1. aminated monoclinic HfO2(001), with 3.8 bridging NH2 and 3.8 bridging OH per nm², then modified (added HF: 5.7 per nm²), recoil ejection of F from the surface, 8.616 eV F recoil perpendicular to and away from the surface, site 2.32 Å below the outermost atom, 1 F–Hf surface bond, cell area 1.06 nm², 0 K, one run: r2SCAN molecular dynamics (remark: the fragment may still share charge with the slab where its flight was stopped) kinetic energy of F along the surface normal at t = 5.87 fs 7.70 eV, kinetic energy of F along the surface normal at t = 12.2 fs 6.48 eV, kinetic energy of F along the surface normal at t = 17.88 fs 5.75 eV, kinetic energy of F along the surface normal at t = 25.07 fs 5.24 eV, kinetic energy of F along the surface normal at t = 31.29 fs 4.89 eV, kinetic energy of F along the surface normal at t = 39.08 fs 4.48 eV